Computed values

crystal  space group  system  theory  remark  formation energy [eV]
Cd₄SnSe₅  C2/m  neutral Cd vacancy (V_{Cd}) (site 1 of 2), 30-atom cell, from the pure elements  PBEsol  -  1.22
La3Bi2Te  P-3m1  neutral Te interstitial, 24-atom cell, from the pure elements  r²SCAN  -  1.74
Sc4CuC2Sb  P-6m2  neutral Sb-on-Cu antisite, 32-atom cell, from the pure elements  PBEsol  -  -2.12
Hf₂Zn₃In  Fmmm  neutral Hf on the In site (Hf_{In}), 36-atom cell, from the pure elements  HSE06  doubtful: it includes the strain energy of another functional's geometry  1.63